First-principles data

Within ωB97X-D3(BJ), gaseous Sc(NH2)(NEtMe)2 (name: amidobis(ethylmethylamido)scandium) is found to have a stockholder (Hirshfeld) charge on Sc of 0.67 e, a Hirshfeld group charge q(NH2) of the amido ligand of -0.27 e, a least positive Hirshfeld charge on one ethylmethylamido ligand of -0.21 e and a most positive Hirshfeld charge on one ethylmethylamido ligand of -0.18 e.